Calculated properties

amorphous HfO2 with 6.7 OH per nm², O atom (bonded to C, and to 2 Hf of the surface) of intact adsorbed acetone, coverage 0.84 per nm² by r2SCAN ΔSCF on r2SCAN+rVV10 geometries (remark: its lab check passed, but had no case like this; one small patch, and a learned potential made the glass; a bond of the surface opens) → O 1s core ionization energy (relative to the vacuum level of the surface with no adsorbate, calibrated using one experimental peak) 535.80 eV, ΔEB(O 1s) relative to the substrate line 1.45 eV, initial-state contribution to the O 1s core-level shift relative to the substrate peak 0.80 eV, final-state term of ΔEB(O 1s) relative to the substrate peak 0.65 eV
ordered Hf₀.₅Zr₀.₅O₂ in Cmmm, no. 65, Cr-for-Hf substitution, with the pure elements as reservoirs by r2SCAN with HSE06 band edges (remark: not checked against measurements) → ΔHf (EF = E_VBM + Eg/2) 4.89 eV, most stable charge state with the Fermi level at midgap -1 e
SiH₃CH₃* → SiH₂CH₃* + H* on C49 TiSi₂(021) (Si-terminated, a < c < b setting) by harmonic transition-state theory on RPBE//rev-vdW-DF2 (remark: DFT didn't follow the whole path; the reactant is unbound in this method, so this means little) → 200 °C forward rate constant, log10(k/s⁻¹) 10.4, 300 °C forward rate constant, log10(k/s⁻¹) 10.6, 400 °C forward rate constant, log10(k/s⁻¹) 10.8
Ruddlesden-Popper phase Sr₂HfO₄, stress-free, space group P42/ncm, the ideal Ruddlesden-Popper cell's axes a ≤ b by LDA (remark: the same calculation in PBEsol on the r2SCAN+rVV10 structure missed its lab check) → high-frequency dielectric constant along a 4.12, optical dielectric constant along the b axis 4.12, high-frequency relative permittivity parallel to the c axis 4.09
bare NiSi(010), in the setting Pnma, whose b is the shortest axis, surface Si atom (bonded to 4 Ni and Si, and to S of the adsorbate; 0.1 Å above the adsorbate-free surface's top heavy atom) beside reacted SOCl2 (split into OS (on Ni and Si) and 2 × Cl (on Si)), coverage 0.89 per nm² by r2SCAN ΔSCF on r2SCAN+rVV10 geometries (remark: its lab check passed, but had no case like this; the thin slab distorts; the surface is metastable, as it has a lower form; other products may be lower) → Si 2p3/2 core-level binding energy relative to EF (calibrated against one experimental peak) 99.44 eV, ΔEB(Si 2p3/2) relative to the substrate line -0.12 eV, initial-state contribution to the Si 2p3/2 core-level shift relative to the substrate peak -0.09 eV, final-state term of ΔEB(Si 2p3/2) relative to the substrate peak -0.03 eV
melt-quenched amorphous InGaZnO₄ (quench rate 270 K/ps), In atom (bonded to 7 O at 2.14 to 2.36 Å), defect-free, quenched sample 4 by r2SCAN with semicore states (remark: such values missed their lab check, which had only other elements; a learned potential made the glass; the sign means little, as η is near 1) → ¹¹⁵In C_Q 116 MHz
Al(CH₃CH(CH₂)CH₃)2(Me-AMD) adsorbed on the Al/Ir-terminated IrAl(110) surface, Me-amd: N,N'-dimethylacetamidinate by optB88-vdW//rev-vdW-DF2 (remark: the same calculation in rev-vdW-DF2 missed its lab check) → adsorbate binding energy (negative = attractive) -2.39 eV, formation energy relative to Al(s), CH₄(g), NH₃(g) and H₂(g) 5.71 eV
gaseous SnCl2(NH2)2, name: diamidodichlorotin by ωB97M-V//ωB97X-D3(BJ) (remark: not checked against measurements) → IE_v 10.37 eV, first adiabatic ionization energy 9.30 eV, E(neutral) − E(anion) with both at the neutral equilibrium geometry 0.04 eV, adiabatic electron affinity 1.57 eV, anion VDE 3.07 eV
amorphous indium zinc oxide with an atomic In:Zn ratio of 1:3, Zn atom (neighbours O at 2.00, 2.04, 2.09, 2.11 and 2.37 Å; H at 1.74 Å; nearest metal Zn at 2.78 Å; 1.74 Å from the defect) at interstitial H (charge 0; as H on metal; nearest metals Zn at 1.7 Å, Zn at 1.8 Å, Zn at 2.8 Å, Zn at 2.9 Å and In at 2.9 Å) by LAK on r2SCAN geometries (remark: a learned potential made the glass; the structure isn't a minimum in HSE06; this form is never the stable one in HSE06) → s-projected atomic spin population (PAW sphere) -0.010 electrons, np↑ − np↓ within the atomic PAW sphere 0.005 electrons, d spin density integrated over the atom's PAW sphere 0.070 electrons
gas-phase reaction [AlMe2(OiPr)]2 → 2 AlMe2(OiPr) by ωB97M-V//PBE0-D3(BJ) (remark: not checked against measurements) → dissociation enthalpy at 298 K 254.4 kJ mol⁻¹, Gibbs energy change on reaction at 298 K and 1 bar 187 kJ mol⁻¹, Gibbs energy change on reaction at 500 K and 1 bar 143 kJ mol⁻¹, Gibbs energy change on reaction at 700 K and 1 bar 101 kJ mol⁻¹
diffusion of the Sc vacancy along the coincidence interface of Al3Sc(111) with N-terminated WC-type TaN(0001), matched at 1:4 surface cells, rotated by 0°, TaN strained by -1.6% and -1.6% by RPBE (remark: the same calculation in r2SCAN missed its lab check; an idealized interface) → barrier height for diffusive migration along [101̄] 2.29 eV, barrier height for diffusive migration along [1̄21̄] 2.29 eV, lowest-direction migration energy relative to bulk -0.94 eV, migration barrier in the easiest direction minus the bulk's, plus the segregation energy -1.58 eV
pair of neutral F and Bi atoms in vacuum, lowest electronic state found, positive if the Bi end is positive by scalar-relativistic r2SCAN → dipole moment with the atoms 0.6 Å apart -1.25 D, dipole moment with the atoms 0.7 Å apart -0.46 D, dipole moment with the atoms 0.8 Å apart -0.76 D, dipole moment with the atoms 0.9 Å apart -3.59 D, dipole moment with the atoms 1 Å apart -4.86 D, dipole moment with the atoms 1.1 Å apart -3.59 D
gas-phase dissociative electron attachment e⁻ + Zn(CH2Ph)Cl → ZnCl + CH2Ph⁻ by B2GP-PLYP-D3(BJ)//ωB97X-D3(BJ) (remark: not checked against measurements) → thermodynamic threshold energy at 0 K 1.78 eV
the (201) twin boundary in β-Ga2O3 by r2SCAN (remark: not checked against measurements) → Griffith work of fracture of the perfect crystal on the boundary planes 3.21 J/m^2
the gas-phase reaction In(thd)3 → In(thd)2 + thd, thd: 2,2,6,6-tetramethyl-3,5-heptanedionato by PBE0-D3(BJ) → R(In-O_LG) in the reactant, LG = leaving group 2.143 angstrom, total Wiberg-Mayer bond index to the leaving ligand 0.78, net charge on the dissociating ligand in the undissociated reactant from Bader analysis -0.71 e, electronic dissociation energy with fragments kept at their geometries in the reactant 462 kJ mol⁻¹
Ce-substituted Pca2₁ ZrO₂, 6.25% of cation sites, (111) film at -1% biaxial strain, one quasi-random Zr30Ce2O64 cell, uniform polarization reversal with the polar and spacer layers swapping roles by r2SCAN+rVV10 → volume per cation site (TS) 34.20 Å3, calculated band gap (at the transition state) 2.6 eV
breithauptite (NiSb) in P63/mmc by r2SCAN with spin–orbit coupling + Boltzmann transport (remark: the same calculation in r2SCAN missed its lab check) → electron-phonon resistivity at 295 K along [100] 8.00 micro-ohm cm, electron-phonon resistivity at 295 K along [001] 10.3 micro-ohm cm, phonon-limited electrical resistivity at 295 K, averaged over directions 8.65 micro-ohm cm
an adlayer of NO on Al-terminated γ-TiAl(110), 1.37 nm² cell by rev-vdW-DF2 (remark: at best metastable in rev-vdW-DF2; a structure isn't fully relaxed) → Φ at 11.0 adsorbates per nm² 5.71 eV
Mo_Ta substitutional defect in amorphous Ta₅₀N₃₂O₁₈, mean over sites by PBEsol on r2SCAN geometries (remark: not checked against measurements; a learned potential made the glass; the electronic state varies in some hops; sites were chosen for an easy hop of the host's atom) → Em into a neighbouring V_Ta 1.53 eV
a-In–Ga–Zn–O with cation ratio In:Ga:Zn = 1:1:4, O atom (bonded to 1 In, 1 Ga and 2 Zn; to 1 Ga and 3 Zn without the defect; 2.83 Å from the defect) at an O vacancy (charge 0; the missing O was bonded to 2 Ga and 1 Zn; nearest metals Ga at 1.4 Å, Ga at 1.6 Å, Zn at 1.7 Å, Ga at 3.1 Å and Ga at 3.5 Å) by r2SCAN (remark: not checked against measurements; a learned potential made the glass; with the core hole its sign may differ) → O 1s BE shift (initial state only) vs. mean O BE of the defect-free film -0.04 eV, change in the atom's initial-state O 1s binding energy on introducing the defect 0.05 eV
dried amorphous SiO₂ with 1.4 × 10¹⁴ free OH/cm² and strained, exposed surface Si, tetrakis(ethylmethylamido)hafnium adsorbed, 1.45 nm² cell, gas at 10 Pa by transition-state theory on ωB97M-V//r2SCAN+rVV10 (remark: not checked against measurements; one patch of a glass that a learned potential made; the slab has a lower form) → log10 of the fractional coverage of physisorbed or chemisorbed intact molecules in equilibrium with the gas at 250 °C, not counting reactions 0.0
Mg at the Σ5 (310)[001] symmetric tilt grain boundary in bcc Mo, most stable site, one solute atom per 0.78 nm² by r2SCAN → shortest Mg-Mo distance from the solute 2.69 angstrom, Bader partial charge of the Mg impurity atom 1.55 e, Voronoi volume of the Mg solute 18.2 Å3
a-In–Ga–Zn–O with cation ratio In:Ga:Zn = 1:3:2, H atom (neighbours Ga at 1.71 Å (which has 4 O), In at 2.00 Å (4 O); nearest O at 2.52 and 2.66 Å) at an O vacancy holding one H (charge +1; as H on metal; the missing O was bonded to 1 In and 2 Ga; nearest metals Ga at 1.8 Å, In at 2.1 Å, Ga at 2.8 Å, Ga at 3.2 Å and Ga at 3.2 Å) by HSE06 on r2SCAN geometries (remark: such values missed their lab check, which had only other elements; a learned potential made the glass) → ²H quadrupolar coupling constant (C_Q) 0.044 MHz, EFG asymmetry parameter η 0.62
4H-SiC in P63mc, interstitial O next to interstitial O, 4H polytype, charge +1, spin 1/2, about Cs symmetry, nucleus: Si with 4 C at 1.81 to 1.89 Å, 1.81 Å from the atom with the most spin, mean of 2 alike by PBEsol on HSE06 geometries (remark: this charge is never the stable one) → integrated spin magnetization in the atom's Voronoi volume 0.011 electrons
gas-phase reaction SiMe3(NEt2) + NH3 → SiMe3(NH2) + HNEt2 by ωB97M(2)//PBE0-D3(BJ) (remark: not checked against measurements; the barrier from the reactants' complex may be much higher) → single-step enthalpy barrier at 298 K from separated reactants 141.8 kJ mol⁻¹
pseudomorphic Ti on Ag(100), 3 monolayers by r2SCAN+rVV10 → vacuum level relative to the Fermi level 4.13 eV, shortest interfacial bond length to substrate Ag 2.92 angstrom, unsigned Hirshfeld spin moment per atom in the outermost layer 1.02 μB, d-band center of the topmost atomic layer (EF = 0) 1.24 eV
molybdenum disilicide (MoSi₂) in I4/mmm, no. 139, random substitution of silicon by germanium, 3.2 per 100 lattice sites, or 5% of the Si sites by r2SCAN on PBEsol geometries → approximate relative contribution of molybdenum to the PDOS at EF 84 %, approximate relative contribution of silicon to the PDOS at EF 14 %, approximate relative contribution of germanium to the PDOS at EF 1 %
ZnF₂ (bulk) in P42/mnm, etch reaction ZnF2(s) + 2 C2H6(g) → Zn(C2H5)2(g) + 2 HF(g) by rev-vdW-DF2//r2SCAN+rVV10 (remark: only r2SCAN+rVV10 has a lab check's verdict) → overall ΔE per removed atom 4.07 eV
(0001) facet of LaF₃, reaction LaBr2* + F* + HBr(g) → LaBr3* + HF(g) at a top La atom (originally bonded to 9 F), 1.33 nm² cell by r2SCAN+rVV10 (remark: not checked against measurements) → ligand uptake energy (negative = exothermic) -0.18 eV
*CHCHC(CHC)CHC → *CCHC(CHC)CHC + *H over Co(0001) by rev-vdW-DF2 (remark: not checked against measurements) → reaction energy with each species adsorbed separately 0.02 eV
decomposition of chemisorbed or physisorbed AlBrI to surface-bound AlI and Br on Al/Sc-terminated Al₃Sc(111) by rev-vdW-DF2 (remark: this method missed its lab check) → energy barrier for the surface reaction from the adsorbed initial state 0.16 eV
sinoite (disilicon dinitride oxide), complex formed by an O antisite on the N site and a Si-site vacancy, charge -2, spin 1/2, about C1 symmetry, nucleus: Si with 3 N at 1.64 to 1.77 Å and 1 O at 1.65 Å, 3.08 Å from the atom with the most spin by HSE06 → integrated spin magnetization in the atom's Voronoi volume -0.003 electrons, s-projected spin magnetization within the atom's PAW sphere -0.001 electrons, Np↑ − Np↓ in the atom's PAW sphere -0.001 electrons, d-projected spin magnetization within the atom's PAW sphere 0.001 electrons